At the LAK on r2SCAN geometries level, an O atom (bonded to 3 In; to 4 In without the defect; 3.15 Å from the defect) at an O vacancy holding one H (charge -1; as H on metal; the missing O was bonded to 3 In; nearest metals In at 1.7 Å, In at 1.9 Å, In at 2.3 Å, Zn at 3.0 Å and In at 3.8 Å) in amorphous In-Zn oxide (In:Zn = 5:1) (remark: such values missed their lab check; a learned potential made the glass; it may ionize in a larger cell; metals trap two of the electrons, and in HSE06 such forms are almost never as stable as charge +1) shows a quadrupole coupling C_Q of ¹⁷O of 3.70 MHz.